First-principles data

[GGA-PBEsol] monoclinic K3NaAu2As2 (Pm): ΔEf = -0.5 eV/atom
[HSE] orthorhombic NiNb2O6 (Cmmm) (remark: not the ground state): ΔEf = -2.5 eV/atom
[MACE-MPA-0 (machine-learned potential)] monoclinic RuWMoO8 (Cm), -1.5% biaxial strain in the (100) plane: atomic volume = 14 Å^3/atom
[GGA-PBEsol] tetragonal Co4PtAl5 (P4/mmm): ΔEf = -0.7 eV/atom
[r²SCAN] orthorhombic Rb2WClI2Br3 (Fmm2), +1% uniaxial strain along [100], other dimensions held: average DOS within approximately ±0.2 eV of the Fermi level = 1.182 states/eV per atom
[r²SCAN] Ta2Co (I4/mcm), +1.5% uniaxial strain along [110] (remark: doubtful: the average over energy may be far from the value at the Fermi level itself, and can even change the other way): average DOS within approximately ±0.2 eV of the Fermi level = 0.832 states/eV per atom
[r²SCAN+rVV10] monoclinic Mo5Fe3Ni2 (Cm), at 10 GPa: magnetization M = 0.8 μB per atom
[rVV10] tetragonal Mn2Ir4GaAl (P4/mmm): average DOS within approximately ±0.2 eV of the Fermi level = 0.653 states/eV per atom, spin polarization P close to the Fermi level = 95.06 %, largest local magnetic moment (spin contribution) = 3.469 μ_B, MAE (positive for easy axis) = 0.073 meV atom⁻¹, MAE per unit volume (positive for easy-axis anisotropy) = 0.823 MJ/m³, orbital contribution to the magnetic moment of the most magnetic element = 0.116 μ_B
[r²SCAN] orthorhombic Ta3W13 (Amm2), at 10 GPa: average DOS within approximately ±0.4 eV of the Fermi level = 0.360 states/eV per atom
[r²SCAN] Sc4RuAg3 (P4/mmm): length of lattice vector a = 3.309 angstrom, c lattice constant = 13.90 angstrom, volumetric mass density = 6.593 g cm⁻³, mean NN distance = 2.885 angstrom
[r²SCAN] tetragonal GaSnBi (I4mm): ΔEf = 0.2 eV/atom
[vdW-DF-cx] tetragonal K2TeCl4Br2 (I4/mmm): computed band gap = 1.9 eV